Calculated properties

Task: estimate the r2SCAN meta-GGA result for RbLiSnF6 [P312] (remark: doubtful).
Answer: direction-averaged hole mass mh (harmonic mean) 7.759 m_0